Calculated properties

DFT (r2SCAN) predicts that orthorhombic MgV<sub>2</sub>S<sub>4</sub> (space group Imm2) (P = 4 GPa) has a G<sub>H</sub> of 38.42 GPa, a VRH-averaged elastic modulus E of 103.0 GPa, a Poisson's ratio ν<sub>H</sub> in the Hill approximation of 0.341, a longitudinal sound speed in the polycrystalline material of 6.526 km s⁻¹ and a polycrystalline shear wave velocity of 3.204 km s⁻¹.
EAM (force field) gives hexagonal FeCo<sub>3</sub>Ni<sub>3</sub> (space group P6<sub>3</sub>/m) a G<sub>H</sub> of 63.70 GPa, a VRH-averaged elastic modulus E of 169.3 GPa, a second-order elastic constant C<sub>11</sub> of 265.6 GPa, a second-order elastic constant C<sub>12</sub> of 149.8 GPa, a second-order elastic constant C<sub>13</sub> of 90.97 GPa and a second-order elastic constant C<sub>33</sub> of 293.9 GPa.
r²SCAN+rVV10 predicts that CoOBr (space group Pmmn) has a G<sub>H</sub> of 37.26 GPa, a VRH-averaged elastic modulus E of 92.02 GPa and a Poisson's ratio ν<sub>H</sub> in the Hill approximation of 0.235.
SevenNet-l3i5 (machine-learned potential) gives orthorhombic Ir<sub>3</sub>Cu<sub>2</sub>Zn<sub>3</sub> (space group Immm) a G<sub>H</sub> of 54.60 GPa, a VRH-averaged elastic modulus E of 148.8 GPa, a Poisson's ratio ν<sub>H</sub> in the Hill approximation of 0.363, a longitudinal sound speed in the polycrystalline material of 4.281 km s⁻¹, a polycrystalline shear wave velocity of 1.986 km s⁻¹ and a Debye temperature from elastic wave velocities of 279.7 K.
EAM (force field) predicts that Mg2CuAl (space group P63/mmc) has a G<sub>H</sub> of 12.46 GPa, a VRH-averaged elastic modulus E of 34.98 GPa, a second-order elastic constant C<sub>11</sub> of 78.72 GPa, a second-order elastic constant C<sub>12</sub> of 67.84 GPa, a second-order elastic constant C<sub>13</sub> of 44.56 GPa and a second-order elastic constant C<sub>33</sub> of 77.11 GPa.
SevenNet-l3i5 (machine-learned potential) predicts that monoclinic RhCo<sub>5</sub> (space group C2/m) has a G<sub>H</sub> of 82.39 GPa, a VRH-averaged elastic modulus E of 218.3 GPa, a Poisson's ratio ν<sub>H</sub> in the Hill approximation of 0.325, a longitudinal sound speed in the polycrystalline material of 5.740 km s⁻¹, a polycrystalline shear wave velocity of 2.925 km s⁻¹ and a Debye temperature from elastic wave velocities of 433.3 K.
DFT (PBEsol) gives AlGa3Sb2As2 (space group R3m) a G<sub>H</sub> of 33.98 GPa, a VRH-averaged elastic modulus E of 85.59 GPa, a second-order elastic constant C<sub>11</sub> of 109.4 GPa, a second-order elastic constant C<sub>12</sub> of 38.03 GPa, a second-order elastic constant C<sub>13</sub> of 29.74 GPa and a second-order elastic constant C<sub>33</sub> of 120.1 GPa.
PET-OMat-S (machine-learned potential) gives monoclinic FePS (space group P2<sub>1</sub>/c) a G<sub>H</sub> of 136.7 GPa, a VRH-averaged elastic modulus E of 318.2 GPa, a Poisson's ratio ν<sub>H</sub> in the Hill approximation of 0.164, a longitudinal sound speed in the polycrystalline material of 8.256 km s⁻¹, a polycrystalline shear wave velocity of 5.234 km s⁻¹ and a Debye temperature from elastic wave velocities of 725.4 K.
AM05 predicts that tetragonal ordered Mg<sub>0.5</sub>Cd<sub>0.5</sub>Se (space group P-4m2) has a G<sub>H</sub> of 15.77 GPa, a VRH-averaged elastic modulus E of 42.57 GPa, a second-order elastic constant C<sub>11</sub> of 73.98 GPa, a second-order elastic constant C<sub>12</sub> of 28.16 GPa and a second-order elastic constant C<sub>13</sub> of 40.90 GPa.
SevenNet-0 (machine-learned potential) gives rhombohedral HfSiC<sub>2</sub> (space group R3m) a G<sub>H</sub> of 49.62 GPa, a VRH-averaged elastic modulus E of 136.9 GPa, a second-order elastic constant C<sub>11</sub> of 299.4 GPa, a second-order elastic constant C<sub>12</sub> of 147.8 GPa, a second-order elastic constant C<sub>13</sub> of 124.7 GPa and a second-order elastic constant C<sub>33</sub> of 319.2 GPa.
PET-OMat-S (machine-learned potential) predicts that tetragonal MgHfBi (space group P4/nmm) has a G<sub>H</sub> of 22.90 GPa, a VRH-averaged elastic modulus E of 60.99 GPa, a second-order elastic constant C<sub>11</sub> of 94.45 GPa, a second-order elastic constant C<sub>12</sub> of 66.88 GPa, a second-order elastic constant C<sub>13</sub> of 25.53 GPa and a second-order elastic constant C<sub>33</sub> of 119.6 GPa.
MACE-MPA-0 (machine-learned potential) predicts that cubic Fe (space group Fm-3m) has a G<sub>H</sub> of 75.62 GPa, a VRH-averaged elastic modulus E of 162.4 GPa, a second-order elastic constant C<sub>11</sub> of 113.9 GPa, a second-order elastic constant C<sub>12</sub> of 38.35 GPa, a second-order elastic constant C<sub>44</sub> of 120.0 GPa and a Poisson's ratio ν<sub>H</sub> in the Hill approximation of 0.074. In experiments on Fe (Im-3m), the shear modulus is 83 GPa (298 K). In experiments on Fe (α, Im-3m), the Young's modulus is 210 GPa (293 K). In experiments on Fe (α, bcc, Im-3m), the Poisson's ratio is 0.28.
DFT (r2SCAN) gives rhombohedral TlScF<sub>6</sub> (space group R-3) a G<sub>H</sub> of 18.12 GPa, a VRH-averaged elastic modulus E of 38.39 GPa, a second-order elastic constant C<sub>11</sub> of 32.21 GPa, a second-order elastic constant C<sub>12</sub> of -10.04 GPa and a second-order elastic constant C<sub>13</sub> of 17.54 GPa.
MACE-MPA-0 (machine-learned potential) gives SnCd2STe2 (space group C2/m) a G<sub>H</sub> of 15.57 GPa, a VRH-averaged elastic modulus E of 41.15 GPa, a Poisson's ratio ν<sub>H</sub> in the Hill approximation of 0.321, a longitudinal sound speed in the polycrystalline material of 3.066 km s⁻¹, a polycrystalline shear wave velocity of 1.573 km s⁻¹ and a Debye temperature from elastic wave velocities of 173.3 K.
PET-OMAD-S (machine-learned potential) predicts that BaSn2Te3 (space group P-3m1) (P3m1 order with 33% unlike pairs) has a G<sub>H</sub> of 20.15 GPa, a VRH-averaged elastic modulus E of 51.14 GPa, a second-order elastic constant C<sub>11</sub> of 62.53 GPa, a second-order elastic constant C<sub>12</sub> of 17.53 GPa, a second-order elastic constant C<sub>13</sub> of 30.25 GPa and a second-order elastic constant C<sub>33</sub> of 51.26 GPa.
MACE-MPA-0 (machine-learned potential) gives tetragonal MoNi<sub>9</sub>Bi<sub>2</sub> (space group P4/mmm) a G<sub>H</sub> of 57.04 GPa, a VRH-averaged elastic modulus E of 151.6 GPa, a second-order elastic constant C<sub>11</sub> of 229.3 GPa, a second-order elastic constant C<sub>12</sub> of 119.9 GPa, a second-order elastic constant C<sub>13</sub> of 107.6 GPa and a second-order elastic constant C<sub>33</sub> of 204.9 GPa.
SevenNet-0 (machine-learned potential) predicts that Cu8Ga (space group I4/mmm) has a G<sub>H</sub> of 29.24 GPa, a VRH-averaged elastic modulus E of 81.55 GPa, a second-order elastic constant C<sub>11</sub> of 177.9 GPa, a second-order elastic constant C<sub>12</sub> of 92.73 GPa, a second-order elastic constant C<sub>13</sub> of 116.3 GPa and a second-order elastic constant C<sub>33</sub> of 152.6 GPa.
PET-MAD-S 1.6+D3(BJ) (machine-learned potential) predicts that Zr2S3Se (space group C2/m) has a G<sub>H</sub> of 18.87 GPa, a VRH-averaged elastic modulus E of 47.94 GPa and a Poisson's ratio ν<sub>H</sub> in the Hill approximation of 0.270.
PET-OMat-S (machine-learned potential) gives cubic NbMoRuNi (space group F-43m) a G<sub>H</sub> of 35.83 GPa, a VRH-averaged elastic modulus E of 101.7 GPa, a second-order elastic constant C<sub>11</sub> of 213.9 GPa, a second-order elastic constant C<sub>12</sub> of 209.1 GPa, a second-order elastic constant C<sub>44</sub> of 108.1 GPa and a Poisson's ratio ν<sub>H</sub> in the Hill approximation of 0.420.
DFT (PBEsol) predicts that trigonal MgCd<sub>5</sub>S<sub>3</sub>Te<sub>3</sub> (space group P3m1) (keeping the MgHg<sub>5</sub>S<sub>3</sub>Te<sub>3</sub> lattice) has a G<sub>H</sub> of 14.28 GPa, a VRH-averaged elastic modulus E of 38.64 GPa, a second-order elastic constant C<sub>11</sub> of 63.03 GPa, a second-order elastic constant C<sub>12</sub> of 35.69 GPa, a second-order elastic constant C<sub>13</sub> of 30.53 GPa and a second-order elastic constant C<sub>33</sub> of 75.52 GPa.
SevenNet-l3i5 (machine-learned potential) predicts that hexagonal Ca<sub>3</sub>Ta<sub>2</sub>O<sub>3</sub>Se<sub>4</sub> (space group P6<sub>3</sub>) has a G<sub>H</sub> of 17.31 GPa, a VRH-averaged elastic modulus E of 46.48 GPa, a second-order elastic constant C<sub>11</sub> of 69.34 GPa, a second-order elastic constant C<sub>12</sub> of 39.15 GPa, a second-order elastic constant C<sub>13</sub> of 37.21 GPa and a second-order elastic constant C<sub>33</sub> of 78.38 GPa.
PET-OMat-S (machine-learned potential) gives monoclinic Co<sub>4</sub>Ni<sub>3</sub> (space group Cm) a G<sub>H</sub> of 96.49 GPa, a VRH-averaged elastic modulus E of 245.1 GPa, a Poisson's ratio ν<sub>H</sub> in the Hill approximation of 0.270, a longitudinal sound speed in the polycrystalline material of 5.820 km s⁻¹, a polycrystalline shear wave velocity of 3.266 km s⁻¹ and a Debye temperature from elastic wave velocities of 489.5 K.
DFT (LDA) gives monoclinic ordered KAl<sub>0.5</sub>In<sub>0.5</sub>Sb (space group Cm) a G<sub>H</sub> of 9.31 GPa, a VRH-averaged elastic modulus E of 24.99 GPa, a Poisson's ratio ν<sub>H</sub> in the Hill approximation of 0.342, a longitudinal sound speed in the polycrystalline material of 3.119 km s⁻¹ and a polycrystalline shear wave velocity of 1.526 km s⁻¹.
MACE-MPA-0 (machine-learned potential) gives Fe4IrCoGe2 (space group P-4m2) a G<sub>H</sub> of 68.99 GPa, a VRH-averaged elastic modulus E of 186.0 GPa, a second-order elastic constant C<sub>11</sub> of 323.5 GPa, a second-order elastic constant C<sub>12</sub> of 104.8 GPa, a second-order elastic constant C<sub>13</sub> of 181.0 GPa and a second-order elastic constant C<sub>33</sub> of 253.3 GPa.
DFT (PBEsol) gives trigonal CsKPdSi<sub>2</sub> (space group P3m1) (keeping the CsRbPdSi<sub>2</sub> lattice) a G<sub>H</sub> of 7.98 GPa, a VRH-averaged elastic modulus E of 20.80 GPa, a second-order elastic constant C<sub>11</sub> of 16.29 GPa, a second-order elastic constant C<sub>12</sub> of 6.94 GPa and a second-order elastic constant C<sub>13</sub> of 2.42 GPa.
PET-OMat-S (machine-learned potential) gives Ti2RhNiAg2Al2 (space group Fmm2) a G<sub>H</sub> of 29.33 GPa, a VRH-averaged elastic modulus E of 81.60 GPa, an ω<sub>max</sub>(Γ) of the simulation cell of 309.8 cm-1, a ΔE relative to the P-4m2 configuration of 53.26 meV per atom, a Poisson's ratio ν<sub>H</sub> in the Hill approximation of 0.391 and a longitudinal sound speed in the polycrystalline material of 4.797 km s⁻¹.
MACE-MPA-0 (machine-learned potential) predicts that tetragonal CaNiCl<sub>4</sub> (space group I4/mcm) has a G<sub>H</sub> of 7.02 GPa, a VRH-averaged elastic modulus E of 19.74 GPa, a second-order elastic constant C<sub>11</sub> of 43.06 GPa, a second-order elastic constant C<sub>12</sub> of 31.74 GPa, a second-order elastic constant C<sub>13</sub> of 24.46 GPa and a second-order elastic constant C<sub>33</sub> of 71.18 GPa.
MACE-MPA-0 (machine-learned potential) predicts that tetragonal YSc<sub>2</sub>ZnN (space group P4/mmm) has a G<sub>H</sub> of 60.79 GPa, a VRH-averaged elastic modulus E of 150.2 GPa, a second-order elastic constant C<sub>11</sub> of 160.1 GPa, a second-order elastic constant C<sub>12</sub> of 73.19 GPa, a second-order elastic constant C<sub>13</sub> of 51.87 GPa and a second-order elastic constant C<sub>33</sub> of 176.3 GPa.
SevenNet-l3i5+D3(BJ) (machine-learned potential) gives K2Ag3Br5 (space group C2/m) a G<sub>H</sub> of 6.38 GPa, a VRH-averaged elastic modulus E of 17.64 GPa, a Poisson's ratio ν<sub>H</sub> in the Hill approximation of 0.383, a longitudinal sound speed in the polycrystalline material of 2.678 km s⁻¹, a polycrystalline shear wave velocity of 1.167 km s⁻¹ and a Debye temperature from elastic wave velocities of 128.6 K.
MACE-MPA-0 (machine-learned potential) gives tetragonal Ti<sub>4</sub>Ag<sub>3</sub>AuCd<sub>8</sub> (space group I4/mmm) a G<sub>H</sub> of 28.93 GPa, a VRH-averaged elastic modulus E of 76.67 GPa, a second-order elastic constant C<sub>11</sub> of 92.88 GPa, a second-order elastic constant C<sub>12</sub> of 62.78 GPa, a second-order elastic constant C<sub>13</sub> of 63.92 GPa and a second-order elastic constant C<sub>33</sub> of 90.73 GPa.
SevenNet-0 (machine-learned potential) predicts that orthorhombic SrCuSi<sub>2</sub> (space group Cmcm) has a G<sub>H</sub> of 20.64 GPa, a VRH-averaged elastic modulus E of 56.09 GPa, a Poisson's ratio ν<sub>H</sub> in the Hill approximation of 0.358, a longitudinal sound speed in the polycrystalline material of 4.594 km s⁻¹, a polycrystalline shear wave velocity of 2.158 km s⁻¹ and a Debye temperature from elastic wave velocities of 269.1 K.
PET-MAD-S 1.6+D3(BJ) (machine-learned potential) predicts that trigonal Hg<sub>5</sub>ZnS<sub>4</sub>Te<sub>2</sub> (space group P3m1) (keeping the Cd<sub>5</sub>ZnS<sub>4</sub>Te<sub>2</sub> lattice) has a G<sub>H</sub> of 12.62 GPa, a VRH-averaged elastic modulus E of 35.30 GPa, a second-order elastic constant C<sub>11</sub> of 71.99 GPa, a second-order elastic constant C<sub>12</sub> of 48.61 GPa, a second-order elastic constant C<sub>13</sub> of 45.76 GPa and a second-order elastic constant C<sub>33</sub> of 100.2 GPa.